Computed values

hydroxylated α-Al2O3(0001) surface (15.3 bridging OH nm⁻²), reaction O-H* + SiMe3(OEt) → O-SiMe3* + EtOH (first ligand exchange), 1.37 nm² slab cell / HSE06-D3(BJ)//r2SCAN+rVV10 (remark: r2SCAN+rVV10 missed its lab check on barriers; the path ends above the lowest product, and the step's own rise may be far lower) / effective energy barrier including the desorption step (largest climb from any state to any later state): 2.37 eV
Pca2_1 HfO2 (100) slab in vacuum (6 cation layers), polar axis ∥ c, uncapped, 1×2 cell, Hf-site Gd doping in the surface cation plane, 2 Gd and 1 O vacancy per 51 Å² / r2SCAN+rVV10 (remark: not checked against measurements; the doped film is only metastable) / mean doping-induced bond-vector change in cation layer 1 from the dopant-side face: 0.84 angstrom / mean doping-induced bond-vector change in cation layer 2 from the dopant-side face: 0.24 angstrom / mean doping-induced bond-vector change in cation layer 3 from the dopant-side face: 0.07 angstrom / mean doping-induced bond-vector change in cation layer 4 from the dopant-side face: 0.02 angstrom / mean doping-induced bond-vector change in cation layer 5 from the dopant-side face: 0.01 angstrom / mean doping-induced bond-vector change in cation layer 6 from the dopant-side face: 0.00 angstrom
amorphous InGaZnO4 (cooled at 3 K/ps), O atom (bonded to 1 In, 1 Ga and 1 Zn; 2.39 Å from the defect) at an O vacancy with one H 3.4 Å away (charge -1; as H on metal; the missing O was bonded to 2 Ga and 2 Zn; the metals nearest to the vacant site are Zn at 1.3 Å, Zn at 1.6 Å, Ga at 2.3 Å, In at 2.8 Å and Ga at 3.2 Å) / r2SCAN meta-GGA (remark: not checked against measurements; a learned potential made the glass; it may ionize in a larger cell; metals trap two of the electrons, and in HSE06 such forms are almost never as stable as charge +1; without the cell's charged background, about 0.2 eV higher per unit of positive charge; with the core hole its sign may differ) / initial-state oxygen 1s core-electron binding energy minus its mean value in the film without defects: 0.29 eV / initial-state contribution to the O 1s binding energy shift, referenced to the same atom with no defect present: 0.30 eV
C2H5* on Mo(110) at an acac precoverage of 2.3 nm⁻², 1.75 nm² cell, acac: acetylacetonate / RPBE//rev-vdW-DF2 (remark: the same calculation in rev-vdW-DF2 missed its lab check on clean surfaces; the layer has a lower arrangement that the search missed; the clean surface's cell may differ in width) / coverage-induced change in adsorption energy from the clean surface (positive if weaker): 0.63 eV
distorted, bare (100) slab of cubic TaN, F atom (bonded to W, and to Ta of the surface; F-W 2.02 Å, F-surface Ta 2.33 Å) of intact adsorbed WF6, surface coverage 0.65 nm⁻² / PBEsol ΔSCF on r2SCAN+rVV10 geometries (remark: not checked against measurements; the thin slab distorts; the surface is metastable, as it has a lower form; a lower magnetic state wasn't used; the slab is probably too thin, so it may be 0.4 eV off; a bond of the surface opens) / F 1s binding energy shift relative to F bonded to W in gas-phase WF6 (work function of the adsorbate-free surface added): -5.46 eV
hexagonal La2O3 (space group P-3m1), Y on La's site next to a vacancy of O, charge 0, on the O site with 6 La at 2.73 Å / r2SCAN meta-GGA (remark: leaves out electrons in basins with no nucleus) / Bader charge on a single O atom at 3.7 Å from the defect centre: -1.38 e / avg. Bader charge (2 O sites, 4.2 Å from defect center): -1.38 e / Bader charge on a single La atom at 4.2 Å from the defect centre: 1.95 e / Bader charge on a single La atom at 5.1 Å from the defect centre: 2.08 e / Bader charge on a single O atom at 6.5 Å from the defect centre: -1.36 e
HfSiO4 (space group I41/amd), La on Hf's site next to Y on Hf's site, charge 0, spin 1, about C1 symmetry, nucleus: Si with 4 O at 1.60 to 1.62 Å, 6.25 Å from the atom with the most spin / DD-PBE0 on HSE06 geometries (remark: the defect's images may have set the spin's place) / site spin magnetisation (Voronoi-cell integration): -0.020 electrons
3C-SiC, C self-interstitial (C(i)), 3C, Q = +2, 4̄2m local symmetry / RPBE at r2SCAN's lattice / carbon–carbon bond distance in the defect centre: 1.276 angstrom
Sn_i in amorphous Si4O5N2, +1 charge state, Fermi level at the middle of the gap, averaged over supercells using the most stable site in each / r2SCAN+rVV10 on r2SCAN geometries (remark: not checked against measurements; a learned potential made the glass; charge or spin leaves the guest in some cells) / E_sol (ref. bulk Sn): 1.30 eV / dissolution energy with respect to a free Sn atom: -2.09 eV
β-Si3N4, C–Ti complex (C(Si)–Ti(Si)), charge -3, spin 1/2, about C1 symmetry, nucleus: Si with 4 N at 1.70 to 1.76 Å, 2.95 Å from the atom with the most spin / r2SCAN on HSE06 geometries (remark: the isotropic part lacks core polarization) / isotropic hyperfine interaction with the ²⁹Si nucleus: -7.35 MHz / anisotropic ²⁹Si hyperfine constant b (A∥ = a + 2b): -0.94 MHz
Nb2N (space group P-31m), Li diffusion via vacancies, replacing niobium, with a niobium-site vacancy as its partner / optB86b-vdW on r2SCAN geometries (remark: not checked against measurements) / binding energy of the solute–vacancy pair (positive values mean binding): 0.31 eV
Si2N2O/Si(001) stack, O atom (bonded to 2 Si at 1.59 to 1.66 Å with an angle of 167°; 2.6 Å from the defect's centre; 0.3 Å into the amorphous Si2N2O from the interface) at an O vacancy (charge 0; 0.1 Å into the Si from the interface) in a stack / PBEsol ΔSCF on HSE06 geometries (remark: atoms' shifts narrowly missed their lab check; one small model of the interface) / O 1s XPS peak shift toward higher binding energy from the average position inside the amorphous Si2N2O before the defect is introduced: 0.07 eV / ΔE_init(O 1s) relative to the mean binding energy inside defect-free a-Si2N2O: 0.59 eV / total minus initial-state O 1s BE shift, both measured from the mean line inside the amorphous Si2N2O with the defect absent: -0.52 eV
monoclinic La:HfO2 (space group P21/c) with 12.5% La on the cation sublattice, 3.12% compensating vacancies on the O sublattice and sequential dopant filling of adjacent cation layers perpendicular to the polar phase's c axis, no external stress, supercell composition Hf28La4O62 / DFT-LDA (remark: not checked against measurements; the polar phase is strongly distorted) / energy difference from the polar Pca2_1 phase, E − E(Pca2_1): 11.1 meV per formula unit
Ga vacancy with added 3 H near the interface of pseudomorphic Al0.25Ga0.75N on GaN(0001), 4.2 Å into the Al0.25Ga0.75N from interface 1, the Ga face, (0001), of GaN against Al0.25Ga0.75N / HISS (remark: one site in one model; not checked against measurements) / total energy gain from adding 3 free H atoms, charge state 0 throughout: 14.49 eV / dissociation energy into 3 free H atoms, Fermi level at midgap of GaN: 14.15 eV / binding energy relative to 3 free H atoms (positive if bound), Fermi level at the CBM of GaN: 8.88 eV
reaction Ti(CH3)2Cp2* → Ti(CH3)Cp2* + CH3* on Si-terminated C54-TiSi2(111) precovered with 8.8 Cl per nm², simulation cell of 1.82 nm² in the surface plane / rev-vdW-DF2 (remark: this method missed its lab check on clean surfaces' barriers; the barrier may be far too high, as the path may not begin at the reactant's lowest pose; the surface itself rearranges; counts from the reactant's rearranged layer; the top may be too high, as its layer is in a higher form than the reactant's; may include a further rebuilding of the surface; any barrier to entering the layer is left out; no saddle, and the path may rise further) / barrier along the proposed path, relative to the gas-phase reactant: -0.18 eV
amorphous InGaZnO_x (In/Ga/Zn molar ratio 2/3/1), Ga atom (with a share of the trapped electrons; neighbours O at 1.87, 1.88 and 1.95 Å; nearest metal In at 2.68 Å; 1.64 Å from the defect) at an O vacancy (charge 0; the missing O was bonded to 1 In and 2 Ga; nearest metals Ga at 1.6 Å, In at 1.7 Å, Ga at 2.2 Å, Zn at 2.9 Å and In at 3.1 Å) / r2SCAN meta-GGA (remark: a learned potential made the glass) / n_s(defect) − n_s(no defect) within the same atom's sphere: 0.09
CuBr(110) slab, vacancy left by removing a top Cu atom (originally bonded to 3 Br) and 1 Br, lateral cell area of 1.78 nm² / RPBE//r2SCAN+rVV10 (remark: not checked against measurements; the whole slab distorted, so it may not be the real surface) / change in energy once the other metal atoms can change sites: -0.15 eV
the gas-phase dissociative ionization e⁻ + CoEt(CO)4 → CoEt(CO)3 + CO⁺ + 2 e⁻ / r2SCAN-D4//ωB97X-D3(BJ) (remark: not checked against measurements) / thermodynamic threshold energy at 0 K: 14.99 eV
decomposition of adsorbed Ir(acac)(CO)2 to adsorbed Ir(CO)2 and adsorbed acetylacetonate on the (100) surface of iridium, acac: acetylacetonate / rev-vdW-DF2 (remark: this method puts whole depositions too far uphill) / reaction energy relative to isolated adsorbed species, without coadsorbate interactions: -0.58 eV
amorphous In-Ga-Zn oxide (In:Ga:Zn = 1:4:1), Ga atom (with a share of the trapped electrons; neighbours O at 1.85, 1.87 and 1.96 Å; nearest metal Ga at 2.42 Å; 1.59 Å from the defect) at an O vacancy holding one H (charge -1; as H on metal; the missing O was bonded to 3 Ga; nearest metals Ga at 1.6 Å, Ga at 1.7 Å, Ga at 2.1 Å, Ga at 3.4 Å and Ga at 3.5 Å) / r2SCAN ΔSCF (remark: not checked against measurements; a learned potential made the glass; metals trap two of the electrons, and in HSE06 such forms are almost never as stable as charge +1; without the cell's charged background, about 0.2 eV higher per unit of positive charge) / Ga 2p XPS binding energy shift vs. the mean over Ga atoms in the defect-free film: -0.75 eV
niobium at the coincidence-lattice interface of ruthenium (0001) with the titanium-terminated (111) face of TiN, lowest-energy site, one solute atom per 1.01 nm², 16:13 surface unit cell match, twist angle 13.9°, TiN strain 0.3% and 0.3% / r2SCAN meta-GGA (remark: an idealized interface, with no sites tried inside the TiN) / distance from the Nb solute to the nearest Ru atom: 2.61 angstrom / Nb solute charge from Bader analysis: 1.32 e / local magnetic moment of the Nb solute from Hirshfeld analysis: 0.00 Bohr magnetons / site volume of the Nb solute from Voronoi tessellation: 14.1 Å³
alpha-quartz SiO2 (space group P3221), C–vacancy complex (C(Si)–Va(O)), N↑ − N↓ equivalent to 1 μB at q = +1 and 0 μB at q = 0, higher-lying local minimum at q = 0 / HSE06 hybrid DFT (remark: one charge is never the lowest (negative U); one vibration describes it poorly; such values missed their lab check) / Huang–Rhys factor S for relaxation in charge state +1 from the geometry of charge state 0: 150 / effective phonon energy at charge +1, +1/0 configuration coordinate: 21 meV / Huang–Rhys factor S for relaxation in charge state 0 from the geometry of charge state +1: 77 / effective phonon energy at charge 0, +1/0 configuration coordinate: 35 meV / full width at half maximum of the emission band at 0 K for electron capture at charge +1: 0.50 eV
monoclinic P21/c ZrO2 with 6.25% cation-site Eu doping and 1.56% of O sites vacant for charge compensation, fully relaxed, single Zr30Eu2O63 SQS / r2SCAN+rVV10 / mean Bader charge on Eu atoms: 2.21 e / mean Bader charge on Zr atoms: 2.68 e / mean Bader charge on O atoms: -1.35 e
bare TiO2 rutile (110) surface, surface O atom (bonded to 3 Ti, and to Ti of the adsorbate; 1.2 Å below the adsorbate-free surface's top heavy atom) beside the adsorbed product of the step TiCl4 → TiCl3* + Cl*, surface coverage 0.87 nm⁻² / r2SCAN ΔSCF on r2SCAN+rVV10 geometries (remark: its lab check passed, but had no case like this; the product may have lower forms) / O 1s core ionization energy (relative to the vacuum level of the surface with no adsorbate, calibrated using one experimental peak): 536.15 eV / ΔE_B(O 1s) relative to the substrate line: 0.09 eV / initial-state O 1s chemical shift referenced to the substrate signal: 0.02 eV / final-state component of the O 1s CLS (referenced to the substrate line): 0.07 eV